DFT results

[r2SCAN+rVV10] LaGaSb2 in C2221: unscreened Drude plasma energy = 3.16 eV, lowest unscreened intraband plasma energy over electric-field directions = 0.87 eV, lowest plasmon energy = 14.28 eV, solar energy absorption of an opaque layer = 48 %, daylight transmittance of a 10 nm film = 25 %, hyperbolic spectral bandwidth Δ(ħω) = 0.28 eV
[r2SCAN meta-GGA] Nb5H4 in I4/m: unscreened Drude plasma energy = 4.15 eV, lowest plasmon energy = 21.19 eV, solar energy absorption of an opaque layer = 42 %, daylight transmittance of a 10 nm film = 21 %, hyperbolic spectral bandwidth Δ(ħω) = 0.00 eV, interband ε_2 averaged over 800–2500 nm = 40
[r2SCAN meta-GGA] Pt3Bi2S2 in C2/m: unscreened Drude plasma energy = 3.23 eV, lowest unscreened intraband plasma energy over electric-field directions = 2.47 eV, lowest plasmon energy = 13.82 eV, solar energy absorption of an opaque layer = 49 %, daylight transmittance of a 10 nm film = 28 %, hyperbolic spectral bandwidth Δ(ħω) = 0.00 eV
[r2SCAN meta-GGA] CaPt2Si in Pnma: unscreened Drude plasma energy = 3.76 eV, lowest unscreened intraband plasma energy over electric-field directions = 3.25 eV, lowest plasmon energy = 14.73 eV, solar energy absorption of an opaque layer = 47 %, daylight transmittance of a 10 nm film = 29 %, hyperbolic spectral bandwidth Δ(ħω) = 0.00 eV
[r2SCAN meta-GGA] Co3Ge in P63/mmc: unscreened Drude plasma energy = 5.02 eV, lowest unscreened intraband plasma energy over electric-field directions = 4.52 eV, lowest plasmon energy = 19.04 eV, LSPR quality factor −ε′/ε″ (λ = 633 nm) = 0.27, solar energy absorption of an opaque layer = 35 %, daylight transmittance of a 10 nm film = 21 %
[r2SCAN meta-GGA] Ca3MgAu6Ge4 in Imm2: unscreened Drude plasma energy = 3.40 eV, lowest unscreened intraband plasma energy over electric-field directions = 2.69 eV, lowest plasmon energy = 12.73 eV, solar energy absorption of an opaque layer = 45 %, daylight transmittance of a 10 nm film = 22 %, hyperbolic spectral bandwidth Δ(ħω) = 0.00 eV
[r2SCAN meta-GGA] Ca4CuAu in C2/c: unscreened Drude plasma energy = 3.09 eV, lowest unscreened intraband plasma energy over electric-field directions = 2.88 eV, lowest plasmon energy = 10.02 eV, LSPR quality factor −ε′/ε″ (λ = 633 nm) = 1.1, solar energy absorption of an opaque layer = 31 %, daylight transmittance of a 10 nm film = 50 %
[r2SCAN meta-GGA] TaPdAu in Imm2: unscreened Drude plasma energy = 5.09 eV, lowest unscreened intraband plasma energy over electric-field directions = 3.16 eV, lowest plasmon energy = 11.81 eV, solar energy absorption of an opaque layer = 44 %, daylight transmittance of a 10 nm film = 22 %, hyperbolic spectral bandwidth Δ(ħω) = 0.00 eV